Simulation summary

[PBEsol+DMFT] TiNi2P2 (I4/mmm): maximum dynamically screened moment of a d shell in the paramagnetic state = 0.159 μB, largest instantaneous d-shell moment m_inst = 1.650 μB, QP mass enhancement = 1.201
[PBEsol+DMFT] CoNiAl5 (Cm, monoclinic): maximum dynamically screened moment of a d shell in the paramagnetic state = 0.156 μB, largest instantaneous d-shell moment m_inst = 1.364 μB, QP mass enhancement = 1.204
[PBEsol+DMFT] BaVNiSb2 (I-4m2): maximum dynamically screened moment of a d shell in the paramagnetic state = 1.629 μB, largest instantaneous d-shell moment m_inst = 2.496 μB, QP mass enhancement = 2.911
[PBEsol+DMFT] YMnPb (P6_3/mmc, hexagonal): maximum dynamically screened moment of a d shell in the paramagnetic state = 3.675 μB, largest instantaneous d-shell moment m_inst = 3.779 μB
[PBEsol+DMFT] VO (P-62m): maximum dynamically screened moment of a d shell in the paramagnetic state = 1.431 μB, largest instantaneous d-shell moment m_inst = 2.224 μB, QP mass enhancement = 2.500
[PBEsol+DMFT] RhCuTe4 (P2/m, monoclinic), under 2 GPa: maximum dynamically screened moment of a d shell in the paramagnetic state = 0.031 μB, largest instantaneous d-shell moment m_inst = 1.139 μB, QP mass enhancement = 1.019
[PBEsol+DMFT] W2Mo2Te3S3Se2 (Pm, monoclinic): maximum dynamically screened moment of a d shell in the paramagnetic state = 0.048 μB, largest instantaneous d-shell moment m_inst = 1.760 μB
[PBEsol+DMFT] AgNi2AlO4 (I-42m), +2.4% biaxial strain in the (110) plane: maximum dynamically screened moment of a d shell in the paramagnetic state = 1.890 μB, largest instantaneous d-shell moment m_inst = 1.923 μB
[PBEsol+DMFT] BaSrCo2Ga2Sn4 (Amm2, orthorhombic): maximum dynamically screened moment of a d shell in the paramagnetic state = 0.239 μB, largest instantaneous d-shell moment m_inst = 1.379 μB, QP mass enhancement = 1.268
[PBEsol+DMFT] Fe8Ga2AlZn (P-1, triclinic): maximum dynamically screened moment of a d shell in the paramagnetic state = 1.866 μB, largest instantaneous d-shell moment m_inst = 2.352 μB
[PBEsol+DMFT] TaNiCuAl (F-43m, cubic): maximum dynamically screened moment of a d shell in the paramagnetic state = 0.036 μB, largest instantaneous d-shell moment m_inst = 1.017 μB, QP mass enhancement = 1.092
[PBEsol+DMFT] ZrTi (P-6m2, hexagonal), superlattice with a 1 + 1 repeat: maximum dynamically screened moment of a d shell in the paramagnetic state = 0.127 μB, largest instantaneous d-shell moment m_inst = 1.658 μB, QP mass enhancement = 1.097
[PBEsol+DMFT] Ti3Cu (Fm-3m, cubic): maximum dynamically screened moment of a d shell in the paramagnetic state = 0.866 μB, largest instantaneous d-shell moment m_inst = 1.860 μB, QP mass enhancement = 1.554
[PBEsol+DMFT] Hf2NiGa (P4/mmm): maximum dynamically screened moment of a d shell in the paramagnetic state = 0.118 μB, largest instantaneous d-shell moment m_inst = 1.044 μB, QP mass enhancement = 1.117
[PBEsol+DMFT] MnIrCoGe (F-43m, cubic), under 6 GPa: maximum dynamically screened moment of a d shell in the paramagnetic state = 3.545 μB, largest instantaneous d-shell moment m_inst = 3.704 μB
[PBEsol+DMFT] Mn5Si (Cmmm): maximum dynamically screened moment of a d shell in the paramagnetic state = 2.396 μB, largest instantaneous d-shell moment m_inst = 2.843 μB